Computed values

When Al-site Fe (Fe_Al) in rhombohedral perovskite LaAlO₃ (net spin moment: 3 μB for charge +2, 2 μB for charge +1) is calculated with HISS (remark: the spin is unsure), the mass-weighted displacement ΔQ between the charge states (+2/+1) is 1.52 amu^½ Å and the largest displacement of an atom between the charge states (+2/+1) is 0.06 Å.

We ran HSE06 hybrid DFT on In on Hf's site next to interstitial Li in monoclinic HfO2 (space group P21/c) (charge +1, spin 1/2, about C1 symmetry, nucleus: Hf with 7 O at 2.05 to 2.24 Å, 3.56 Å from the atom with the most spin) (remark: the isotropic part lacks core polarization) and found that its isotropic ¹⁷⁷Hf hyperfine coupling a is -11.9 MHz and its axial ¹⁷⁷Hf hyperfine coupling b (A∥ = a + 2b) is -0.46 MHz.

When a shorted capacitor of polar (Pca21) Hf0.5Zr0.5O2 (001) on Ti-ended TiN(111) and under Nb-ended NbN(111) (8 cation planes thick, ordered alloy, rock-salt TiN and rock-salt NbN strained to fit the film, abrupt single-domain model, polarization counted from cubic fluorite, polarized away from the top interface) is calculated with LDA on r²SCAN+rVV10 geometries (remark: not checked against measurements; an electrode reconstructed; the film became distorted at an interface), the out-of-plane electric field in the film (negative if it opposes the polarization) is -2.8 MV/cm.

When zincblende ZnO with 12.5% Sc and 6.25% charge-compensating vacancies on the cation sublattice (stress-free, Zn₃₉Sc₆O₄₈ SQS supercell, one configuration) is calculated with HSE06 on r²SCAN+rVV10 geometries (remark: not checked against measurements), the highest filled level relative to the wurtzite phase's (aligned at the anions) is 0.18 eV and the lowest empty level relative to the wurtzite phase's (aligned at the anions) is -0.11 eV.

We ran HSE06 ΔSCF on an added Br atom (bonded to 1 Si at 2.20 Å; 2.7 Å into the amorphous SiO2 from the interface) at a Si dangling bond (backed by three O) with added Br (charge 0; 2.9 Å into the amorphous SiO2 from the interface) in a stack of SiO₂/Si(001) stack (remark: atoms' shifts narrowly missed their lab check; one small model of the interface) and found that its core-level Br 3d5/2 binding energy (from the valence band maximum of Si, calibrated to one measured line) is 69.79 eV.

We ran r²SCAN ΔSCF on r²SCAN+rVV10 geometries on a C atom (in a molecule with no bond to the surface; bonded to 2 H and 2 C) of intact adsorbed EtCOOH on β-Si3N4(0001) with 6.0 NH2 and 6.0 NH per nm² (coverage 0.67 per nm²) (remark: its lab check passed, but had no case like this) and found that its core-level C 1s binding energy (from the vacuum level of the adsorbate-free surface, calibrated to one measured line) is 289.57 eV.

We ran DLPNO-CCSD(T)/CBS//B3LYP-D4 plus ωB97M-V/SMD solvation on the aqueous cleavage of the Si-H bond of SiH2(NH2)-H (a cluster model of hydrogen-rich nitride or polysilazane) by F⁻ (3 further explicit waters, etchant at 1 mol/L, associative path) (remark: this method missed its lab check) and found that its Gibbs energy of the third intermediate relative to the separated reactants (adduct, 25 °C) is 32.5 kJ/mol, its Gibbs energy of the fourth transition state relative to the separated reactants (Si-H breaks, 25 °C) is 74.9 kJ/mol, its Gibbs energy of the fourth intermediate relative to the separated reactants (with the bond broken and a new group on the center, 25 °C) is 43.0 kJ/mol, its Gibbs energy of the fifth transition state relative to the separated reactants (2 H transfers, 25 °C) is 53.2 kJ/mol and its Gibbs energy of the product complex relative to the separated reactants (25 °C) is -55.3 kJ/mol.

We ran HSE06 hybrid DFT on a S–O defect pair (S_C–O_C) in 4H-SiC (4H polytype, charge +1, spin 1/2, on the hexagonal site of C and the hexagonal site of C, about C1 symmetry, nucleus: Si with 3 C at 1.83 to 1.85 Å and 1 S at 2.17 Å, 4.55 Å from the atom with the most spin) (remark: probably depends on the cell's size; sensitive to the k-mesh; rough, as it's sensitive to the k-mesh; the isotropic part lacks core polarization) and found that its principal ²⁹Si hyperfine value (smallest in size) is -46.6 MHz, its principal ²⁹Si hyperfine value (middle in size) is -46.7 MHz and its principal ²⁹Si hyperfine value (largest in size) is -49.6 MHz.

We ran PBEsol + Landauer transport on the Co-decorated Σ3(112)/[11̄0] STGB in fcc-Cu (solute in place of Cu, solute density per area 1.6 nm⁻²) (remark: the same calculation in r2SCAN missed its lab check on pure metals' clean boundaries; the solute hardly binds there; the solute's site lies off the boundary plane; the functionals differ widely on the added resistance; what a magnetic solute adds depends strongly on the functional; may not be converged) and found that its specific resistance of one spin channel alone (spin up) is 0.229 fΩ m² and its specific resistance of one spin channel alone (spin down) is 0.793 fΩ m².

We ran PBE0-D3(BJ) on r²SCAN+rVV10 geometries on the reaction Si-O + NH3 → Si-NH2 + H-O of one molecule with one Si-O bond in amorphous phase of Y₂Si₂O₇ (at a 1.64 Å scissile bond chosen as representative, where the attacked silicon has 4 O ligands and the leaving oxygen binds 1 Si and 2 Y at 121° and 128° to the bond) (remark: a learned potential made the glass) and found that its theoretical gap of the cell at Γ (before the molecule comes) is 6.71 eV, its theoretical gap of the cell at Γ (with the molecule beside it, before it reacts) is 6.61 eV and its theoretical gap of the cell at Γ (in the product) is 6.57 eV.

We ran HISS on an interstitial Ru atom (Ruᵢ) in Si (net spin moment: 1 μB for charge +1, 2 μB for charge 0) (remark: such values missed their lab check) and found that its emission width at 0 K (electron capture at charge +1) is 0.07 eV and its emission width at 0 K (hole capture at charge 0) is 0.07 eV.

We ran r²SCAN ΔSCF on r²SCAN+rVV10 geometries on a C atom (in C2H6In; bonded to 3 H and In; one of 2 alike) of the adsorbed product of the step O-H* + InMe3 → O-InMe2* + CH4 on hydroxylated rutile SnO2(110), with 4.7 terminal OH and 4.7 bridging OH per nm² (coverage 0.78 per nm²) (remark: its lab check passed, but had no case like this; the product may have lower forms) and found that its core-level C 1s binding energy (from the vacuum level of the adsorbate-free surface, calibrated to one measured line) is 288.77 eV.

We ran HSE06 hybrid DFT on an interstitial C atom (Cᵢ) in ordered GeSe₀.₂₅S₀.₇₅ (space group P1̄, no. 2) (alloy with ordered site occupancies) and found that its distance from the C atom to its nearest neighbour, S (charge +2) is 1.78 Å, its distance from the C atom to its nearest neighbour, S (charge +1) is 1.76 Å, its distance from the C atom to its nearest neighbour, S (charge 0) is 1.77 Å and its distance from the C atom to its nearest neighbour, S (charge -2) is 1.75 Å.

When gaseous P(SiMe3)Cl2 (name: dichloro(trimethylsilyl)phosphine) is calculated with ωB97X-D3(BJ), the P-Si distance is 2.273 Å, the P-Cl distance (center to ligand) is 2.065 Å, the Cl-P-Cl angle is 102 degrees and the Cl-P-Si angle is 96 degrees.

We ran ωB97X-D3(BJ) on the exchange reaction IrCl(CO)₃(g) + AlI₃(g) → IrI(CO)₃(g) + AlClI₂(g) and found that its Ir-Cl distance (reacting bond in the first reactant) is 2.33 Å, its Ir-Cl Mayer bond order (reacting bond in the first reactant) is 0.75, its Hirshfeld charge on the Ir in the first reactant is 0.00 e, its Al-I distance (reacting bond in the second reactant) is 2.43 Å, its Al-I Mayer bond order (reacting bond in the second reactant) is 1.29 and its Hirshfeld charge on the Al in the second reactant is 0.35 e.

When N on O's site next to P on Si's site in HfSiO4 (space group I41/amd) (charge -2, atom: N with 1 P at 1.56 Å and 2 Hf at 2.11 to 2.14 Å, part of the defect) is calculated with r2SCAN meta-GGA, the Bader charge of N (ground state) is -1.87 e.

We ran LAK on r²SCAN geometries on an In atom (with a share of the trapped electrons; neighbours O at 2.11, 2.19 and 2.24 Å; nearest metal Ga at 2.62 Å; 1.77 Å from the defect) at an O vacancy holding one H (charge -1; as H on metal; the missing O was bonded to 2 In and 1 Ga; nearest metals Ga at 1.5 Å, In at 1.8 Å, In at 2.3 Å, Ga at 3.0 Å and Ga at 3.3 Å) in amorphous InGaO_x (In/Ga = 1/1) (remark: such values missed their lab check, which had only other elements; a learned potential made the glass; it may ionize in a larger cell; metals trap two of the electrons, and in HSE06 such forms are almost never as stable as charge +1) and found that its quadrupole coupling C_Q of ¹¹⁵In is -337 MHz and its field-gradient asymmetry η is 0.39.

We ran B3LYP-D4/C-PCM on the fourth intermediate in the aqueous cleavage of the Si-N bond of Si(NH2)2(OH)-NHSiH3 (a cluster model of silicon nitride) by H3PO4 (4 further explicit waters, etchant at 1 mol/L, associative path; at this point: adduct) and found that its Si-N distance (bond to the leaving group) is 1.818 Å.

We ran ωB97M-V//ωB97X-D3(BJ) on the protonolysis reaction SiCl₂(OH)₂(g) + H₂O(g) → SiCl(OH)₃(g) + HCl(g) and found that its reaction enthalpy at 298 K is -20.3 kJ/mol, its Gibbs energy of reaction at 100 °C and 1 bar is -17.1 kJ/mol, its Gibbs energy of reaction at 200 °C and 1 bar is -16.3 kJ/mol, its Gibbs energy of reaction at 300 °C and 1 bar is -15.7 kJ/mol and its Gibbs energy of reaction at 400 °C and 1 bar is -15.1 kJ/mol.

We ran r2SCAN meta-GGA on a free-standing (0001) slab, 5.1 nm thick, of Ti (space group P6₃/mmc, no. 194) (22-layer slab) (remark: not checked against measurements; magnetic here, unlike the bulk, perhaps spuriously) and found that its excess energy over the bulk crystal (0 K) is 0.084 eV/atom and its excess energy per nominal surface area (0 K) is 1.98 J/m².

We ran r²SCAN on HSE06 geometries on La-site Cr (Cr_La) in hexagonal La₂O₃ (space group P3̄m1, no. 164) (charge -1, spin 2, about C1 symmetry, nucleus: O with 1 Cr at 2.05 Å and 3 La at 2.36 to 2.38 Å, 2.05 Å from the atom with the most spin) and found that its quadrupole coupling eQVzz/h of ¹⁷O is -1.96 MHz and its net spin on the atom (in its Voronoi cell) is 0.034 electrons.

We ran r²SCAN-D4/SMD//B3LYP-D4 on the Si–O bond-breaking reaction of the SiO₂ model cluster Si(OH)F₂-OSi(OH)₃ with HF and H₃PO₄ in water (reactants plus 3 explicit H2O, preformed etchant complex conc. 1 M, associative mechanism) (remark: this method missed its lab check; the change with temperature is unreliable) and found that its log10 of the Eyring rate per bond in s⁻¹ (80 °C, 1 mol/L of preassociated etchant) is 7.1 and its log10 of the Eyring rate per bond in s⁻¹ (160 °C, 1 mol/L of preassociated etchant) is 6.0.

We ran r²SCAN+rVV10 on the reaction Ge-Se + HBr → Ge-Br + H-Se of one molecule with one Ge-Se bond in amorphous GeSe2 (at one 2.51 Å bond picked as typical, with the attacked Ge bonded to 3 Se and 1 Ge, and the leaving Se to 3 Ge at angles of 105° and 111° to the bond, at the transition state) (remark: a learned potential made the glass; the highest of 2 saddles; a higher saddle may lie on the way) and found that its Bader charge of the attacked Ge is 0.84 e, its Bader charge of the leaving Se is -0.41 e, its Bader charge of the molecule's Br is -0.45 e and its Bader charge of the transferred H is 0.10 e.

We ran RPBE on r²SCAN geometries on vacancy-mediated Ag diffusion in RhSi (space group Pnma, no. 62) (Si-substitutional, in a pair with V_Si, axes chosen so that c > a > b, rich limits at Δμ_i = 0 or zero vacancy formation energy, whichever is reached first, without other compounds) (remark: the same calculation in r2SCAN missed its lab check; diffusion in real samples may be far faster) and found that its activation energy of diffusion with equilibrium vacancies (Rh-rich) is 1.58 eV and its activation energy of diffusion with equilibrium vacancies (Si-rich) is 3.16 eV.

We ran DD-RSH-CAM on Ga-site Be (Be_Ga) in ordered Ga₀.₁₂₅Al₀.₈₇₅N (space group Cm, no. 8) (alloy with ordered site occupancies) (remark: this method missed its lab check) and found that its transition level above valence band (+1/0) is 0.16 eV and its transition level below conduction band (+1/0) is 5.83 eV.

When a substitutional Pt atom (Pt_C) in C (space group Fd3̄m, no. 227) (net spin moment: 3 μB for charge -1, 2 μB for charge -2) is calculated with HISS (remark: such barriers missed their lab check, and real ones can be far lower), the Marcus capture barrier (electron capture at charge -1) is 0.00 eV.

When intact adsorbed ZnEt2 on amorphous InGaZnO₄ bearing 6.9 OH groups per square nanometer (0.43 nm⁻² coverage) is calculated with r²SCAN on r²SCAN+rVV10 geometries (remark: one small patch, and a learned potential made the glass; the surface is metastable, as it has a lower form), the shift of the vacuum level by the adsorbate (relative to the adsorbate-free surface) is 0.01 eV.

We ran r2SCAN meta-GGA on Ru Σ7 (0001) twist GB (hcp) with In (Ru substitutional site, 1.1 Å off the boundary plane, 1 solute/1.33 nm²) (remark: this method missed its lab check) and found that its segregation energy from a substitutional site in bulk Ru (negative if bound) is -0.73 eV.

When gaseous CoMe(CO) (name: carbonyl(methyl)cobalt) is calculated with binary-encounter-Bethe (BEB) theory on Hartree-Fock orbitals with an ωB97M-V threshold (remark: not checked against measurements), the electron-impact ionization rate coefficient (Maxwellian electrons, kT = 2 eV) is 2.8e-16 m³/s, the electron-impact ionization rate coefficient (Maxwellian electrons, kT = 3 eV) is 2e-15 m³/s and the electron-impact ionization rate coefficient (Maxwellian electrons, kT = 5 eV) is 1.2e-14 m³/s.

When one Sc atom on free-standing monolayer 1T-ZrS2 with two S vacancies, one in each face and as close as they can be is calculated with r²SCAN+rVV10 (remark: this method missed its lab check; may not be converged; includes a lasting relaxation of the sheet; the empty opening is metastable; the highest hop lies on one face, not in the crossing), the energy relative to the free atom (at the transition state for passing through) is -3.64 eV, the energy relative to bulk Sc (at the transition state for passing through) is 0.55 eV and the energy relative to an adatom on the pristine sheet (at the transition state for passing through) is 1.18 eV.

We ran r²SCAN on r²SCAN+rVV10 geometries on a C atom (bonded to 3 H and N; one of 4 alike) of intact adsorbed SiMe2(NMe2)2 on uncovered (111) face of platinum (0.94 nm⁻² coverage) and found that its Bader charge of C (ground state) is 0.25 e, its Bader charge of C (with the core hole, counting its charge) is -0.81 e and its adsorbate's gain of Bader electrons with the core hole (which overstates the charge transfer) is 0.46.

When a selenium vacancy with an added chlorine atom near the interface of amorphous HfO₂ on monolayer WSe₂ (within 1L WSe₂, 1.6 Å away from interface no. 1) is calculated with r²SCAN+rVV10 (remark: one site in one model; not checked against measurements), the binding energy (positive if bound) relative to a free Cl atom (charge 0 before and after) is 3.31 eV, the binding energy (positive if bound) relative to a free Cl atom (Fermi level at the VBM of monolayer WSe2) is 4.36 eV and the binding energy (positive if bound) relative to a free Cl atom (Fermi level at mid-gap of monolayer WSe2) is 3.65 eV.